Computed values

Within WC, CuPt-ordered InGaP$_{2}$ (space group R3m) is found to have an average electron effective mass of 0.08 mₑ. As measured, InGaP2 (partially ordered, R3m) has an electron mass of 0.08 m_e (film, from linear shift of interface free-electron to acceptor line in GaAs/InGaP2 heterostructure, magneto-photoluminescence).
Mg2Zn3O5 (space group R3m) was studied in MACE-MPA-0 (machine-learned potential) (remark: without LO-TO splitting), where its highest phonon wavenumber at q = 0 (without LO–TO splitting) equals 571 cm⁻¹.